missing O atom near the interface of a HfO₂ film on Ge(001), 0.4 Å into the amorphous HfO2 from interface 1, the upper (001) face of Ge against HfO2, at a site bonded to 2 Ge + 1 Hf, Fermi level at the VBM of Ge, against O2 molecules / HISS (remark: one site in one model; includes a wider rearrangement of the stack; the carrier is trapped on other atoms nearby; not checked against measurements) / E^f (q = +1): 3.46 eV
Al(CH₃) on the (001) face of Al/Cu-terminated η2-CuAl in the b < c < a setting / r2SCAN+rVV10//rev-vdW-DF2 (remark: the same calculation in rev-vdW-DF2 missed its lab check) / energy of formation from Al(s), CH₄(g) and H₂(g): 0.53 eV
Co/Si-terminated CoSi₂(110) with adsorbed SiCl₂I / optB88-vdW//rev-vdW-DF2 (remark: the same calculation in rev-vdW-DF2 missed its lab check; some starts fell apart, so it may be short-lived) / E_form using HCl, SiH₄, HI and H₂ gases as references: -3.92 eV
Ge on Si's site near the interface of SiO2 on Si0.75Ge0.25(001) strained to Si, 3.3 Å into the amorphous SiO2 from interface 2, at a site bonded to 4 O, Fermi level at the VBM of Si0.75Ge0.25, against Ge and Si / HISS (remark: one site in one model; not checked against measurements) / E^f (q = 0): 3.81 eV